Calculated properties

| formula | space group | system | functional | remark | result |
|---|---|---|---|---|---|
| reaction Ti(N(CH3)2)2* + H* → Ti(N(CH3)2)* + HN(CH3)2* on Si-terminated TiSi(210) (axes b < c < a) | - | - | harmonic transition-state theory on RPBE//rev-vdW-DF2 | only an estimate, as no saddle converged | log10 of the site-normalized backward rate constant in s⁻¹ at unit coverages, 300 °C 7.2 |
| amorphous 2:1:1 indium-gallium-zinc oxide | - | O atom (bonded to 3 In and 1 Zn; to 3 In and 1 Ga without the defect; 2.46 Å from the defect) at interstitial H (charge -1; as H on metal; nearest metals Ga at 1.5 Å, In at 2.3 Å, In at 2.9 Å, In at 3.1 Å and In at 3.3 Å) | r²SCAN | such values missed their lab check; a learned potential made the glass; usually not the lowest form at this charge; includes a lasting rearrangement of the glass | ¹⁷O quadrupolar coupling constant C_Q 2.67 MHz; EFG asymmetry parameter η 0.28 |
| ceria (cerium(IV) oxide) | Fm3̄m, no. 225 | interstitial Al, with the pure elements as reservoirs | rev-vdW-DF2 with HSE06 band edges | a lower state may be missing; not checked against measurements | midgap formation energy -1.92 eV; equilibrium charge state for a mid-gap Fermi level 3 e |
| tantalum metal | Im3̄m, no. 229 | - | PBEsol + non-self-consistent spin-orbit coupling on rescaled r2SCAN geometries | not checked against measurements | ballistic conductance per cross-sectional area of the bulk crystal for [011] transport at 300 K 1.80 ×10¹⁵ S/m² |
| reaction MoCp2* + O* → Mo(cyclo[CCHCHCHCH])(Cp)* + OH* on Mo(111) | - | - | r2SCAN+rVV10//rev-vdW-DF2 | this method puts whole depositions too far uphill | reaction energy relative to isolated adsorbed species, without coadsorbate interactions 0.41 eV |
| tetragonal (P42/nmc) HfO2 with Ce on 37.5% of the cation sites | - | stress-free, one quasi-random Hf20Ce12O64 cell | HSE | not checked against measurements; the tetragonal cell is distorted, and is tetragonal only on average | minimum pseudocubic lattice parameter 5.197 Å; intermediate pseudocubic lattice parameter 5.215 Å; longest edge of the pseudocubic cell 5.309 Å |
| tetragonal germanium oxide | - | substitutional S on the O site, neutral, averaged over directions | HSE06 (partly with r2SCAN force constants) + T-matrix and Boltzmann transport | the same calculation in r2SCAN missed its lab check | defect concentration at which κ_latt(300 K) is 10% below its defect-free value 3.7e+19 per cm³; defect concentration at which κ_latt(300 K) is 50% below its defect-free value 5.9e+20 per cm³ |
| CH₃CH₂CH₂(ads) → CH₃CH₂CH(ads) + H(ads) on Si-terminated C54-phase TiSi₂(111) | - | - | harmonic transition-state theory on optB88-vdW//rev-vdW-DF2 | the same calculation in rev-vdW-DF2 missed its lab check on barriers | lg(k_fwd/s⁻¹) at 200 °C 4.5; lg(k_fwd/s⁻¹) at 300 °C 6.0; lg(k_fwd/s⁻¹) at 400 °C 7.0; log10 of the site-normalized backward rate constant in s⁻¹ at unit coverages, 300 °C 8.6 |
| amorphous Ga-Zn mixed oxide with a molar Ga-to-Zn ratio of 2:1 | - | Ga atom (bonded to 5 O; 3.59 Å from the defect) at an O vacancy holding one H (charge +1; as H on metal; the missing O was bonded to 2 Ga and 1 Zn; nearest metals Ga at 1.8 Å, Zn at 2.2 Å, Ga at 2.8 Å, Ga at 3.1 Å and Ga at 3.3 Å) | LAK on r2SCAN geometries | such values missed their lab check; a learned potential made the glass | ⁷¹Ga C_Q 11.1 MHz |
| (0001)-oriented wurtzite AlN between short-circuited oxygen-terminated IrO₂(101) electrodes | - | 8 cation planes thick, rutile IrO2 strained to fit the film, single domain, polarized from bottom to top, with one N moved from the film's outermost layer into the electrode at the top interface, one per 50 Å², neutral cell, planes counted from the interface that the polarization points away from | r2SCAN+rVV10 | not checked against measurements; an electrode reconstructed; the vacancy moved or changed its form; the defect is spread over several sites | mean Bader charge per cation in cation plane 7 2.39 e; mean Bader charge per cation in cation plane 8 2.38 e |
| Si(100) 2×1 with both atoms of every dimer bearing one Cl | - | etch step Cl(g) → Cl (on its neighbour Si), with the surface's Ge-Si (the named bond) parted (the first reaction of Cl• near the Ge-Si dimer bond of (*Si)2(*SiCl)GeCl; Ge in place of the reacting Si atom), 1.18 nm² cell | r2SCAN+rVV10 | this method missed its lab check on barriers; another bond may react more easily; its electronic state is in doubt; semilocal DFT tends to lower or remove radicals' barriers; the etchant has already bound at the start; the path was followed in a higher electronic state; the saddle may be that of another motion | Ea from an intermediate 0.41 eV |
| gas-phase ion-pair formation e⁻ + SnH(vinyl) → SnH⁺ + C2H3⁻ + e⁻ | - | - | ωB97M-V//ωB97X-D3(BJ) | not checked against measurements | thermodynamic threshold energy at 0 K 9.29 eV |
| Si–N bond rupture upon H₃PO₄ attack on the silicon nitride model compound Si(OH)F₂-NHSiH₃ in aqueous media | - | 3 further explicit waters, etchant at 1 mol/L, associative path | ωB97M-V/C-PCM//B3LYP-D4 | this method missed its lab check; ωB97M-V's Si-N barriers are far below those from measured etch rates | Δ‡G at 25 °C (greatest increase from the reactants or any preceding local minimum) 33.6 kJ/mol; log10 k (Eyring, per bond, k in s⁻¹, 25 °C, 1 M etchant) 6.9 |
| isolated system of one neutral helium atom and one neutral zirconium atom | - | lowest electronic state found, the interaction energy over the bare nuclei's repulsion | scalar-relativistic r2SCAN | not checked against measurements; r2SCAN's free Zr atom has a configuration that isn't the lowest in CCSD(T) | screening function of the repulsive pair potential at 1.2 Å 0.00954; screening function of the repulsive pair potential at 1.3 Å 0.00663; screening function of the repulsive pair potential at 1.4 Å 0.00450; screening function of the repulsive pair potential at 1.5 Å 0.00300; screening function of the repulsive pair potential at 1.6 Å 0.00196; screening function of the repulsive pair potential at 1.8 Å 0.000813 |
| trisilylamine adsorbed on β-Si3N4(0001) with 6.0 F and 6.0 NH per nm² | - | coverage 0.67 per nm², intact | rev-vdW-DF2//r2SCAN+rVV10 | not checked against measurements | adsorbate binding energy Eb (more negative = stronger binding) -0.44 eV |
| gas-phase dissociative electron attachment e⁻ + C6H5I → C6H4I⁻ (SMILES Ic1[c]cccc1) + H | - | parent molecule: iodobenzene | CCSD(T)//ωB97X-D3(BJ) | not checked against measurements | thermodynamic threshold energy at 0 K 2.99 eV |
| gas-phase reaction Si(OEt)4 → Si(OEt)3 + OEt | - | - | PBE0-D3(BJ) | - | Si-O bond length to the leaving ligand in the reactant 1.626 Å; total Wiberg-Mayer bond index to the leaving ligand 0.77; k_rel (relaxed force constant) of the bond undergoing dissociation 489 N/m; q_Bader(leaving ligand) in the reactant -0.82 e; electronic dissociation energy to unrelaxed fragments 519 kJ/mol |
| an adlayer of CH on Si/Ti-terminated Ti5Si3(0001) | - | 1.44 nm² cell | r2SCAN+rVV10//rev-vdW-DF2 | not checked against measurements; the surface itself rearranges; run without spin, with rev-vdW-DF2's change with spin added | mean reaction energy per adsorbate for forming the adlayer from CH₄(g) and H₂(g), at 9.0 nm⁻² 1.22 eV |
| Al4Ca | I4/mmm | interstitial Al, in an open site, not as a dumbbell, lowest such form found | RPBE + dilute-defect thermodynamics | not checked against measurements | E_f^eff (300 °C, stoichiometric) 1.72 eV; apparent activation energy of defect formation at 300 °C for a 0.2 at.% Al excess 1.59 eV; apparent activation energy of defect formation at 300 °C for a 0.2 at.% Ca excess 2.27 eV |
| polar orthorhombic (Pca21) HfO2 with Mo on 12.5% of the cation sites and compensating vacancies on 6.25% of the cation sites | - | stress-free, one quasi-random Hf26Mo4O64 cell, single domain, axis 1 the long one and 3 along the polarization as counted from fluorite | r2SCAN+rVV10 | not checked against measurements | elastic tensor component C44 72 GPa; elastic tensor component C55 52 GPa; elastic tensor component C66 98 GPa |
| InGaZnO₄ (amorphous, low density, 5.53 g/cm³) | - | In atom (bonded to 5 O; 3.94 Å from the defect) at an O vacancy holding one H (charge +1; as H on metal; the missing O was bonded to 1 Ga and 2 Zn; nearest metals Ga at 1.7 Å, Zn at 1.8 Å, Zn at 2.4 Å, Zn at 3.3 Å and Zn at 3.4 Å) | HSE06 on r2SCAN geometries | such values missed their lab check, which had only other elements; a learned potential made the glass | ¹¹⁵In NQCC (C_Q) 121 MHz |
| single K atom inserted into the a-Si:H network at 10 at.% H | - | charge +1, mean over cells | DD-PBE0 on r2SCAN geometries | not checked against measurements; a learned potential made the glass; an electronic state is unsure; a saddle is unconfirmed; a lower path may be missing | activation barrier for moving 10 Å from the ground-state site 3.30 eV |
| tetragonal rutile stannic oxide | - | substitutional Ti on the Sn site, charge +1, spin 1/2, about C2v symmetry, nucleus: Sn with 6 O at 2.05 to 2.10 Å, 4.76 Å from the atom with the most spin | r2SCAN on HSE06 geometries | the isotropic part lacks core polarization | a_iso(¹¹⁹Sn) 18.6 MHz; A_dip(¹¹⁹Sn) (A∥ = A_iso + 2A_dip) 0.47 MHz |
| (2×2)-O_hcp/Ru(0001) at θ_O = 0.25 | - | surface Ru atom (bonded to 2 O and 9 Ru, and to Ti of the adsorbate; 1.3 Å below the adsorbate-free surface's top heavy atom) beside reacted TiCl4 (split into Cl3Ti (on O and Ru) and Cl (on Ru)), coverage 0.99 per nm² | r2SCAN ΔSCF on r2SCAN+rVV10 geometries | its lab check passed, but had no case like this; other products may be lower | EB(Ru 3d5/2) (EF = 0, calibrated to one experimental line) 279.91 eV; Ru 3d5/2 chemical shift referenced to the substrate's own Ru 3d5/2 line -0.08 eV; Ru 3d5/2 BE shift from the substrate line (initial-state part only) -0.03 eV; final-state (screening) contribution to the Ru 3d5/2 binding energy shift from the substrate line -0.05 eV |
| a-Al₂O₃ with a surface OH coverage of 7.2 per nm² | - | reaction O-H* + MoCl5 → O-MoCl4* + HCl at a full inhibitor layer of isopropanol (bound by iPrOH + OH* → C3H7O* + H2O; 3.6 per nm²), less one molecule per cell,, 1.11 nm² cell, gas at 10 Pa | transition-state theory on r2SCAN+rVV10 | not checked against measurements; one patch of a glass that a learned potential made; the slab has a lower form; with estimated vibrations | log₁₀ of the net reaction rate per surface site (s⁻¹) at 250 °C, side reactions ignored -0.4; log₁₀ of the net reaction rate per surface site (s⁻¹) at 400 °C, side reactions ignored -0.9; log₁₀ of the net reaction rate per surface site (s⁻¹) at 550 °C, side reactions ignored -1.1 |
| anatase-type TiO₂ containing 2 oxygen vacancies and 4 Ti-site Ga for every 8 formula units | - | lowest arrangement found, stress-free, space group P1, the ideal anatase cell's axes a ≤ b, single domain at 0 K and fixed strain | GGA-PBEsol | the same calculation in r2SCAN+rVV10 missed its lab check; the anatase cell is probably only metastable; the anatase cell is partly reconstructed | minimum principal static relative permittivity 13.6; intermediate principal value of the static permittivity tensor 19.6; static dielectric constant κ along the highest-permittivity principal axis 24.0 |
| 4H-silicon carbide | P6₃mc, no. 186 | P-C pair (P_Si–Cᵢ), 4H polytype, charge +1, spin 1, on the hexagonal site of Si, about Cs symmetry, nucleus: Si with 4 C at 1.82 to 1.90 Å, 2.56 Å from the atom with the most spin | DD-PBE0 on HSE06 geometries | the isotropic part lacks core polarization | isotropic hyperfine interaction with the ²⁹Si nucleus -27.5 MHz; anisotropic ²⁹Si hyperfine constant b (A∥ = a + 2b) -2.81 MHz |
| unsupported (112) thin film of I41/amd anatase TiO₂ with a thickness of 6 metal-atom layers | - | with 1 NH3 taken up on each face per 29 Å² cell | one-shot HSE06 on r2SCAN+rVV10 orbitals and geometries | this method missed its lab check; sensitive to the arrangement of H; the k-mesh can miss a band edge | bulk-referenced ionization potential (average of the two surfaces) 6.96 eV |
| adsorbed HCl on Al/Ni-terminated NiAl(110) | - | - | detailed balance with unit sticking on rev-vdW-DF2 | this method missed its lab check on binding energies | common logarithm of the desorption rate coefficient k_des in s⁻¹ at 200 °C 11.6; common logarithm of the desorption rate coefficient k_des in s⁻¹ at 300 °C 11.9; common logarithm of the desorption rate coefficient k_des in s⁻¹ at 400 °C 12.1 |
| c-boron nitride | - | substitutional H on the N site, charge -2, H relaxed off the site, like an interstitial beside a vacancy, no free-carrier scattering, 1e20 defects/cm³ | HSE06 (partly with r2SCAN force constants) + T-matrix and Boltzmann transport | the same calculation in r2SCAN missed its lab check on dopants that give free carriers; the defect's scattering is probably a little low; from a small supercell, whose images affect the defect strongly | lattice thermal conductivity suppression (1 − κL/κL,0) at 300 K 58 %; Δ(1/κ) at 300 K 1.5 m K/kW |
| loss of one F atom from adsorbed SiH₂F to the surface, forming SiH₂* and F*, on Si-terminated Mo₃Si(110) | - | - | harmonic transition-state theory on RPBE//rev-vdW-DF2 | - | lg(k_fwd/s⁻¹) at 200 °C 8.1; lg(k_fwd/s⁻¹) at 300 °C 8.8; lg(k_fwd/s⁻¹) at 400 °C 9.4; log10 of the site-normalized backward rate constant in s⁻¹ at unit coverages, 300 °C 8.9 |
| amorphous 5:1:6 indium-gallium-zinc oxide | - | O atom (bonded to 2 In, 1 Ga and 1 Zn; to 1 In, 1 Ga and 1 Zn without the defect; 2.73 Å from the defect) at an O vacancy holding one H (charge -1; as H on metal; the missing O was bonded to 1 In, 1 Ga and 2 Zn; nearest metals Zn at 2.0 Å, In at 2.1 Å, Zn at 2.3 Å, Ga at 2.4 Å and Zn at 2.9 Å) | LAK on r2SCAN geometries | such values missed their lab check; a learned potential made the glass; it may ionize in a larger cell; metals trap two of the electrons, and in HSE06 such forms are almost never as stable as charge +1 | ¹⁷O quadrupolar coupling constant C_Q 3.58 MHz |